Computed values

| Compound | Space group | Case | Functional | Remark | Result |
|---|---|---|---|---|---|
| Nb₄N₃ | I4/mmm, no. 139 | point defect Oᵢ, most stable site, O takes a site of N and pushes that atom out, O next to 6 Nb, host N displaced off the lattice sites | r2SCAN meta-GGA | - | Bader charge on O -1.42 e; O Bader volume 10.0 Å^3 |
| fully NH-covered TiN(111), with NH on the N sites that continue the bulk lattice | - | O atom (bonded to Ti of the surface; accepting an H bond from N) of reacted O3 (split into HO2 (with H from the slab, on Ti) and O (on Ti)), coverage 1.08 per nm² | r2SCAN on r2SCAN+rVV10 geometries | an idealized termination; other products may be lower | Bader effective charge of oxygen in the ground state -0.99 e; final-state Bader charge of O, including the core-hole charge -0.64 e; core-hole-induced increase in the adsorbate's Bader electron count (overestimates CT) 0.61 |
| bixbyite indium(III) oxide | - | Ti_In–N_O center, charge +2, on the In site with 6 O at 2.13 to 2.23 Å, atom: O with 1 N at 1.51 Å, 1 Ti at 1.99 Å and 2 In at 2.46 to 2.48 Å, 1.5 Å from the defect | r2SCAN meta-GGA | - | ground-state partial charge on oxygen from Bader analysis -0.89 e; defect-induced change in the Bader charge on oxygen 0.40 e |
| a-SiO₂ (4.1 OH/nm²) | - | surface O atom (bonded to Si, and to Sn of the adsorbate; accepting an H bond from O; 0.4 Å below the adsorbate-free surface's top heavy atom) beside the adsorbed product of the step O-H* + Sn(NMe2)4 → O-Sn(NMe2)3* + HNMe2, coverage 0.69 per nm² | r2SCAN on r2SCAN+rVV10 geometries | one small patch, and a learned potential made the glass; the surface is metastable, as it has a lower form; the product may have lower forms | Bader effective charge of oxygen in the ground state -1.48 e; final-state Bader charge of O, including the core-hole charge -0.86 e |